First-principles data

Compound	System	Method	Remark	Result
subsurface hydrogen occupying an interstitial position in Rh(111)	1.8 H atoms/nm², most stable site 2.15 to 4.3 Å deep	r2SCAN+rVV10 on rescaled rev-vdW-DF2 geometries	the slab may have a lower magnetic state	reaction energy ΔE for 1/2 H₂(g) → absorbed H (ΔE < 0 exothermic) 0.30 eV
subsurface interstitial P under the Pt(111) surface	2.1 P atoms/nm², most stable site 2.15 to 4.3 Å deep	BEEF-vdW on rescaled rev-vdW-DF2 geometries	the same calculation in rev-vdW-DF2 missed its lab check on pure metals; a whole plane shifted sideways, so it may depend on the slab's size	energy of absorption per P atom from PH₃ gas with release of 3/2 H₂ gas (negative if exothermic) -0.08 eV; energy relative to the P adatom 2.13 eV
atomic chlorine incorporated interstitially just below the Al-terminated (001) facet of θ-CuAl₂	1.4 Cl atoms/nm², most stable site 2.15 to 5 Å deep	rev-vdW-DF2	this method missed its lab check on pure metals; metastable, as a structure with a displaced host atom lies lower	reaction energy for HCl(g) → Cl(absorbed) + ½ H₂(g) (negative if exothermic) 2.11 eV; energy relative to the Cl adatom 3.69 eV
interstitial phosphorus just below the aluminum-terminated (110) surface of Al₃Ti	1.4 P atoms/nm², most stable site up to 2.15 Å deep	RPBE on rescaled rev-vdW-DF2 geometries	the same calculation in rev-vdW-DF2 missed its lab check on pure metals; a host atom moved far off its site; metastable, as a structure with a displaced host atom lies over 1 eV lower	energy of absorption per P atom from PH₃ gas with release of 3/2 H₂ gas (negative if exothermic) 1.17 eV; energy relative to the P adatom 1.86 eV